First-principles data

At the TASK level, LiCrS2 (space group P-3m1) (constrained to the LiCrSe2 lattice) shows a calculated band gap of 1.4 eV. At the r²SCAN+D3(BJ) level, SNF3 (space group Pnma) (under 4 GPa) (remark: doubtful: two programs disagree under rev-vdW-DF2) shows a volume of 12 Å³/atom.